{"formula": "Co/Ti(0001) (single adatom, 1.5% biaxial tensile strain)", "xc": "DFT-PBEsol", "remark": "functionals disagree on its spin", "nearest Ti neighbor distance in the transition-state geometry of the most favorable hop [Å]": 2.19, "transition-state height above the clean surface's topmost atom, for the lowest-barrier hop [Å]": 1.53, "adatom spin moment magnitude (Hirshfeld) at the lowest-barrier hopping saddle point [Bohr magnetons]": 0.02}